Calculated properties

Lu2Y2N3F3 [Pm] / DFT (PBE) / calculated density 7.130 g/cm³ / average nearest-neighbour interatomic distance 2.229 Å / length of lattice vector a 5.912 Å / cell parameter along the b axis 3.588 Å / c 6.884 Å / β (conventional cell) 91.79 degrees
BaIn2SiGe [I4mm], (100) surface, 6.9 Å film / DFT (PBEsol) / surface formation energy 0.5 J/m2
tetragonal CsK$_{3}$Cl$_{2}$I$_{2}$ [I4/mmm] / PET-OMAD-S (machine-learned potential) / Debye characteristic temperature from elastic data 144.9 K
MoAlB MAB phase [Cmcm], N substituting for B, 1 in 10 / r2SCAN meta-GGA / length of lattice vector a 3.167 Å / cell parameter along the b axis 14.32 Å / c 3.099 Å / doped-site bond distance d$_{avg}$, averaged over the 2 nearest neighbours 1.957 Å / volume change per atom 1.388 %
monoclinic HfMoWTiO$_{8}$ [Pm] / DFT (PBEsol) / calculated density 7.746 g/cm³ / average nearest-neighbour interatomic distance 1.975 Å / length of lattice vector a 4.777 Å / cell parameter along the b axis 2.970 Å / c 9.584 Å / β (conventional cell) 91.36 degrees
trigonal CdZn$_{5}$Se$_{6}$ [P3m1] / SevenNet-0 (machine-learned potential) / bulk elastic modulus 54 GPa
scheelite-type zirconium germanate(001) slab, film 7.9 angstroms in thickness / DFT (PBE) / electron affinity χ 3.5 eV
triclinic ordered Si$_{1.5}$Sn$_{0.5}$C [P1] / r2SCAN meta-GGA / density of states N(E) averaged over approximately E$_{F}$ ± 0.4 eV 0.085 states/eV per atom
monoclinic Ta$_{5}$NbN$_{6}$ [Pm], neutral niobium on the tantalum site (site 5 of 5), supercell of 24 atoms / rev-vdW-DF2 / density of states N(E) averaged over approximately E$_{F}$ ± 0.4 eV 0.117 states/eV per atom
orthorhombic Hf$_{2}$NbTi$_{2}$C$_{5}$(010) slab [Imm2], film 6.7 angstroms in thickness / r2SCAN meta-GGA / computed band gap 0.0 eV
trigonal NaLiTa$_{2}$O$_{4}$ [P$\bar{3}$m1], neutral sodium on the tantalum site, biaxially strained by -0.8% in the (0001) plane, cell of 32 atoms / DFT (PBE) (remark: doubtful) / net spin magnetisation per cell 0.294 Bohr magnetons / maximum atom-resolved spin moment 0.029 Bohr magnetons
Zr3CN [R3c], S substituting for C, 25% S / SCAN / density of states N(E) averaged over approximately E$_{F}$ ± 0.4 eV 0.515 states/eV per atom
GeTe, (100) film, about 12 Å thick, with Pb for the outermost Ge / HSE03 / computed band gap 0.6 eV
Au$_{4}$Ag, (001)-oriented film, roughly 7 Å in thickness, a {110} face of the cubic parent, outermost gold substituted with lithium / DFT (PBE) / electron work function 2.9 eV
orthorhombic ordered Sn$_{0.5}$Ge$_{0.5}$Se [Pmc2$_{1}$], 2D form, 2 layers thick / rev-vdW-DF2 (remark: doubtful) / IP 5.0 eV
tetragonal silver gallium sulfide(110) slab, film 14.0 angstroms in thickness / r2SCAN meta-GGA / IP 6.2 eV
Al5In3Ga4As12 [P1] / PBE+D4 / m$_{h}$* (harmonic average over directions) 0.123 m_0
Cd4Hg2STe5 [P3m1] / WC / computed gap between the highest occupied and lowest unoccupied levels 0.000 eV
hexagonal-diamond germanium(10$\bar{1}$0) slab [P6$_{3}$/mmc], H-capped slab of thickness 10.4 Å / WC (remark: doubtful: it includes the strain energy of another functional's geometry) / γ (relative to bulk and molecular H$_{2}$) 0.237 J/m2
trigonal Cd$_{3}$Zn$_{3}$TeS$_{2}$Se$_{3}$(10$\bar{1}$0) slab [P31m], film 6.3 angstroms in thickness / DFT-LDA (remark: doubtful: it includes the strain energy of another functional's geometry) / surface formation energy 0.5 J/m2
trigonal Ti$_{3}$Nb$_{3}$Al$_{2}$C$_{4}$ [P$\bar{3}$m1] / revTPSS / density of states N(E) averaged over approximately E$_{F}$ ± 0.4 eV 0.307 states/eV per atom
Ba2Te3 [I41md], (110) surface, 7.0 Å film / rSCAN / IP 4.4 eV
orthorhombic Ca$_{3}$Au(010) slab [Pnma], film 9.7 angstroms in thickness / DFT (PBE) (remark: doubtful) / density of states N(E) averaged over approximately E$_{F}$ ± 0.2 eV 0.829 states/eV per atom
trigonal CdZn$_{5}$O$_{6}$ [P3m1], silver incorporated on the zinc sublattice (site 2 of 5), 1 out of 20 / LDA+U / computed largest energy gap near the Fermi level 0.324 eV / computed gap between the highest occupied and lowest unoccupied levels 0.000 eV
orthorhombic Sr$_{2}$PdAu$_{3}$Ge$_{4}$ [C222] / SCAN / density of states N(E) averaged over approximately E$_{F}$ ± 0.4 eV 0.370 states/eV per atom
monoclinic TaVSb$_{2}$O$_{10}$ [Cm] / MACE-MPA-0 (machine-learned potential) / ω$_{max}$(Γ) of the simulation cell 912.7 cm^-1
Ge2AsP [Cm], sheet, 2 layers / PBE0@PBE / computed band gap 1.9 eV
4H-ZnS [P63mc], (11-20) surface, 5.8 Å film / DFT (PBE) / electron affinity χ 3.5 eV [measured: ZnS (zincblende, F-43m): electron affinity = 3.9 eV]
rhombohedral GeBiTe$_{2}$ [R$\bar{3}$m], neutral bismuth monovacancy, 28-atom simulation cell, with respect to the elemental phases / DFT-LDA (remark: doubtful: it includes the strain energy of another functional's geometry) / formation enthalpy -0.5 eV
TaV2Nb3C6 [C2/m] / PET-OMAD-S (machine-learned potential) / E$_{f}$ -0.6 eV atom⁻¹
monoclinic Y$_{2}$ScInN$_{4}$(010) slab [Cm], film 5.1 angstroms in thickness / DFT (PBE) / surface formation energy 2.2 J/m2
yttrium orthoaluminate, (11$\bar{2}$0)-oriented film, approximately 8 Å thick, indexed in the ordered unit cell, with Se on the outermost O sites / DFT (PBEsol) / average nearest-neighbour interatomic distance 2.010 Å / vertical height h between the lowest and highest atoms 8.833 Å / nearest-neighbour distance from a substitution site to the rest of the slab 2.422 Å